DFT results

At the TASK on r²SCAN geometries level, β-Ga2O3 (C2/m) with P on 8.33% of the Ga sites (3.2×10²¹ cm⁻³) (periodic array of neutral dopants, site beside 4 O, at the undoped r2SCAN lattice, site symmetry m, no spin-orbit coupling) (remark: not checked against measurements; another form is close in energy, and other methods may prefer it) shows a calculated Ē(P p, gap) − EV of 2.10 eV, a calculated lower edge of the P p gap level relative to the VBM of 1.85 eV, a calculated maximum energy of the P p level in the gap above the VBM of 2.29 eV, a degree of filling of the phosphorus p level in the forbidden gap of 100 % and a share on P of the P p level in the gap of 33 %.